DFT results

Ag6Zn7 (space group R-3m)
functional: DFT-r2SCAN
plasma frequency: 5.25 eV
√⟨v_F²⟩: 8.59 ×10⁵ m/s
figure of merit ρ0λ: 16.4 ×10⁻¹⁶ Ω m²
minimum unscreened plasma frequency: 4.46 eV
max. plasma freq.: 5.61 eV
resistivity–mean free path product along the best axis: 14.8 ×10⁻¹⁶ Ω m²

Hf₃PdZn₂ (space group P4mm, tetragonal)
functional: DFT-r2SCAN
plasma frequency: 2.82 eV
√⟨v_F²⟩: 3.23 ×10⁵ m/s
figure of merit ρ0λ: 22.0 ×10⁻¹⁶ Ω m²
minimum unscreened plasma frequency: 1.48 eV
max. plasma freq.: 3.30 eV
resistivity–mean free path product along the best axis: 16.8 ×10⁻¹⁶ Ω m²

Pt₈Zn (space group I4/mmm, tetragonal)
functional: DFT-r2SCAN
plasma frequency: 6.32 eV
√⟨v_F²⟩: 4.98 ×10⁵ m/s
figure of merit ρ0λ: 6.78 ×10⁻¹⁶ Ω m²
minimum unscreened plasma frequency: 6.18 eV
max. plasma freq.: 6.60 eV
resistivity–mean free path product along the best axis: 6.35 ×10⁻¹⁶ Ω m²

LaRuGa₅ (space group P4/mmm, tetragonal)
functional: DFT-r2SCAN
plasma frequency: 4.62 eV
√⟨v_F²⟩: 6.93 ×10⁵ m/s
figure of merit ρ0λ: 16.4 ×10⁻¹⁶ Ω m²
minimum unscreened plasma frequency: 4.14 eV
max. plasma freq.: 4.85 eV
resistivity–mean free path product along the best axis: 14.8 ×10⁻¹⁶ Ω m²

Eu2Cr2O7 (space group C2/m)
functional: r2SCAN+U
plasma frequency: 0.78 eV
√⟨v_F²⟩: 0.60 ×10⁵ m/s
figure of merit ρ0λ: 57.8 ×10⁻¹⁶ Ω m²
minimum unscreened plasma frequency: 0.55 eV
max. plasma freq.: 0.96 eV
resistivity–mean free path product along the best axis: 40.4 ×10⁻¹⁶ Ω m²

Co6Ni8Pt (space group R-3)
functional: DFT-r2SCAN
plasma frequency: 5.93 eV
√⟨v_F²⟩: 3.86 ×10⁵ m/s
figure of merit ρ0λ: 7.17 ×10⁻¹⁶ Ω m²
minimum unscreened plasma frequency: 4.86 eV
max. plasma freq.: 6.40 eV
resistivity–mean free path product along the best axis: 5.90 ×10⁻¹⁶ Ω m²

YSc₇ (space group Fm3̄m, cubic)
functional: DFT-r2SCAN
plasma frequency: 1.60 eV
√⟨v_F²⟩: 1.52 ×10⁵ m/s
figure of merit ρ0λ: 31.8 ×10⁻¹⁶ Ω m²

Y3ReB7 (space group Cmcm)
functional: DFT-r2SCAN
plasma frequency: 1.79 eV
√⟨v_F²⟩: 2.16 ×10⁵ m/s
figure of merit ρ0λ: 36.9 ×10⁻¹⁶ Ω m²
minimum unscreened plasma frequency: 1.51 eV
max. plasma freq.: 2.20 eV
resistivity–mean free path product along the best axis: 25.8 ×10⁻¹⁶ Ω m²

Mg₃Pd₆Al (space group P2₁/m, monoclinic)
functional: DFT-r2SCAN
plasma frequency: 4.61 eV
√⟨v_F²⟩: 6.26 ×10⁵ m/s
figure of merit ρ0λ: 15.4 ×10⁻¹⁶ Ω m²
minimum unscreened plasma frequency: 3.51 eV
max. plasma freq.: 5.47 eV
resistivity–mean free path product along the best axis: 11.1 ×10⁻¹⁶ Ω m²

Ba2Ni3As4 (space group Fmmm)
functional: DFT-r2SCAN
plasma frequency: 2.34 eV
√⟨v_F²⟩: 3.06 ×10⁵ m/s
figure of merit ρ0λ: 29.2 ×10⁻¹⁶ Ω m²
minimum unscreened plasma frequency: 0.50 eV
max. plasma freq.: 3.01 eV
resistivity–mean free path product along the best axis: 17.6 ×10⁻¹⁶ Ω m²

Sr₃TiRuO₇ (space group I4mm, tetragonal)
functional: DFT-r2SCAN
plasma frequency: 2.04 eV
√⟨v_F²⟩: 4.36 ×10⁵ m/s
figure of merit ρ0λ: 53.5 ×10⁻¹⁶ Ω m²
minimum unscreened plasma frequency: 0.09 eV
max. plasma freq.: 2.50 eV
resistivity–mean free path product along the best axis: 35.7 ×10⁻¹⁶ Ω m²

DyTl₃ (space group Pm3̄m, cubic)
functional: DFT-r2SCAN
plasma frequency: 6.51 eV
√⟨v_F²⟩: 9.58 ×10⁵ m/s
figure of merit ρ0λ: 11.9 ×10⁻¹⁶ Ω m²